With DFT (LDA), we obtain for a (0001)-oriented hexagonal germanium(IV) oxide surface (9.4 Å film) a calculated band gap E$_g$ of 2.95 eV. Measurements on bulk GeO2 (hexagonal, quartz type, P3121) find a band gap of 6.6 eV.